Computed values

LAK gives Sr$_{3}$Tc$_{2}$O$_{8}$ in R$\bar{3}$m, #166 (at the lattice parameters of Sr$_{3}$Mn$_{2}$O$_{8}$) an electronic density of states near the Fermi level (within about 0.4 eV) of 0.730 states/eV per atom.

LDA predicts that Pd$_{2}$Au$_{2}$In$_{3}$Sn in Amm2, #38 (uniaxial strain ε = -1.2% along [001]) has an electronic density of states near the Fermi level (within about 0.4 eV) of 0.346 states/eV per atom and a uniaxial stress (tension positive) of -0.838 GPa.

r²SCAN+rVV10 gives ordered Sn$_{0.75}$Si$_{0.75}$Ge$_{0.5}$C in P3m1, #156 an electronic density of states near the Fermi level (within about 0.4 eV) of 0.134 states/eV per atom.

PBE predicts that V2HfCN2 in P3m1 has an electronic density of states near the Fermi level (within about 0.4 eV) of 0.621 states/eV per atom, a spin polarization around the Fermi energy of 13.30 % and a largest on-site spin moment of 0.840 Bohr magnetons.

LAK predicts that MnP-type PdGe in Pnma has an electronic density of states near the Fermi level (within about 0.4 eV) of 0.263 states/eV per atom.

r²SCAN gives ordered W$_{0.5}$Mo$_{1.5}$N in Imm2, #44 an electronic density of states near the Fermi level (within about 0.4 eV) of 0.553 states/eV per atom and an energy relative to the Pmm2 ordering of -3.327 meV atom⁻¹.

r²SCAN gives ferrosoferric oxide in Fd$\bar{3}$m, #227 (remark: not the ground state) an electronic density of states near the Fermi level (within about 0.4 eV) of 1.091 states/eV per atom, a spin polarization around the Fermi energy of 2.13 % and a largest on-site spin moment of 3.756 Bohr magnetons. Measurements on Fe3O4 (Fd-3m) find an ordered moment of 3.82 μB (single crystal, for Fe, 298 K, A (tetrahedral) site, 1.2% Ti, room temperature uncertain).

rev-vdW-DF2 predicts that Ge$_{3}$Ta$_{5}$C$_{5}$Sn$_{3}$ in P3m1, #156 (at 2 gigapascals) has an electronic density of states near the Fermi level (within about 0.4 eV) of 0.532 states/eV per atom.